Calculated properties

## Cu3TaTeSe3 in R3m
r2SCAN results
high-frequency edge of the phonon DOS: 282 cm-1
highest LO phonon frequency at Γ: 282 cm-1
phonon band centre: 146 cm-1
Debye temperature from the mean phonon frequency: 279 K
widest gap in the phonon density of states: 40 cm-1
vibrational zero-point energy: 27.1 meV/atom